crystal & system & functional & remark & onset of the O K-edge absorption (where the cross-section reaches 0.25 Mb) [eV] & centroid of the O K-edge absorption (over 528 to 548 eV) [eV] & peak energy of the O K-edge absorption (1st of 2 peaks) [eV] & peak energy of the O K-edge absorption (2nd of 2 peaks) [eV] \\
\hline
underdense amorphous InGaZnO$_4$ of density 5.24 g/cm³ & O atom (neighbours Ga at 1.84 Å (which has 4 O), Ga at 1.85 Å (4 O), In at 2.16 Å (5 O); 2.94 Å from the defect) at an O vacancy (charge 0; the missing O was bonded to 2 Ga and 1 Zn; nearest metals Zn at 1.4 Å, Ga at 1.7 Å, Ga at 2.8 Å, Ga at 3.6 Å and In at 3.7 Å), 1 eV broadening, energy scale calibrated to ZnO's measured peak & r²SCAN with half a core hole & such values missed their lab check; a learned potential made the glass & 532.53 & 539.00 & 535.1 & 538.0 \\